Calculated properties

HSE06+D3(BJ) gives the H interstitial near the amorphous Al<sub>2</sub>O<sub>3</sub>/monolayer MoS<sub>2</sub> interface (monolayer MoS<sub>2</sub>, 0.3 Å from interface 2, O CN = 1 at q = +1, S CN = 1 at q = -1) (remark: one site in one model; shallow levels aren't counted; includes a wider rearrangement of the stack; its depth differs with its charge) a q (stable for all E<sub>F</sub> in the 1L-MoS<sub>2</sub> gap) of 1 e.
TASK gives the O interstitial near the amorphous SiO<sub>2</sub>/monolayer MoS<sub>2</sub> interface (0.1 Å into the monolayer MoS2 from interface 1, bonded to 1 S at charge 0, bonded to 1 S at charge -2) (remark: one site in one model; shallow levels aren't counted) a q (stable for all E<sub>F</sub> in the 1L-MoS<sub>2</sub> gap) of 0.00 e.
HSE06+D3(BJ) gives an O vacancy with added 2 H near the interface of amorphous HfO2 on monolayer MoS2 (1.1 Å into the amorphous HfO2 from interface 1) (remark: one site in one model; shallow levels aren't counted; the passivant doesn't stay bonded at the defect; the defect moves or rebonds away from this site) a q (stable for all E<sub>F</sub> in the 1L-MoS<sub>2</sub> gap) of 4 e.